First-principles data

Within DFT (r2SCAN), an In atom (neighbours O at 2.03, 2.08, 2.09, 2.25 and 2.49 Å; nearest metal Ga at 3.23 Å; 4.23 Å from the defect) at an O vacancy (charge +1; the missing O was bonded to 1 In, 2 Ga and 1 Zn; nearest metals Ga at 1.8 Å, Zn at 2.1 Å, In at 2.3 Å, Ga at 2.3 Å and Ga at 3.4 Å) in amorphous InGaZnO4 (remark: a learned potential made the glass; it may ionize in a larger cell; this form is never the stable one in HSE06) is found to have an integrated s spin density within the atom's PAW sphere of 0.009 electrons, an α minus β p-electron population in the atom's PAW sphere of 0.004 electrons and a d spin density integrated over the atom's PAW sphere of 0.000 electrons.
Within HSE06 on r2SCAN geometries, a Ga atom (neighbours O at 1.86, 1.88, 1.91, 2.02 and 2.06 Å; nearest metal Ga at 2.90 Å; 4.49 Å from the defect) at an O vacancy holding one H (charge 0; as H on metal; the missing O was bonded to 3 Ga; nearest metals Ga at 1.4 Å, Ga at 1.8 Å, Ga at 2.6 Å, Ga at 3.4 Å and Ga at 3.5 Å) in amorphous-phase Ga₂O₃ (remark: a learned potential made the glass; this form is never the stable one in HSE06) is found to have an integrated s spin density within the atom's PAW sphere of 0.002 electrons, an α minus β p-electron population in the atom's PAW sphere of 0.003 electrons and a d spin density integrated over the atom's PAW sphere of 0.002 electrons.
An O atom (neighbours Zn at 1.83 Å (which has 2 O), Zn at 1.92 Å (4 O), Zn at 2.00 Å (4 O), Zn at 2.48 Å (4 O); 4.19 Å from the defect) at an O vacancy holding one H (charge 0; as H on metal; the missing O was bonded to 2 Ga and 1 Zn; nearest metals Ga at 1.8 Å, Zn at 2.0 Å, Ga at 2.4 Å, Zn at 2.5 Å and Zn at 3.1 Å) in amorphous oxide with a metal composition of In:Ga:Zn = 1:3:6 was studied in LAK on r2SCAN geometries (remark: a learned potential made the glass; it may ionize in a larger cell; this form is never the stable one in HSE06), where its integrated s spin density within the atom's PAW sphere equals 0.006 electrons and its α minus β p-electron population in the atom's PAW sphere equals 0.058 electrons.